Computed values

At the HISS level, an O vacancy near the interface of SiO2 on Si0.75Ge0.25(001) strained to Si (5.7 Å into the amorphous SiO2 from interface 1, total charge +1, reaction: Si-H-Si → Si-Si + H on a nearby anion) (remark: one path at one site in one model; not checked against measurements) shows a barrier for the forward reaction of 2.76 eV.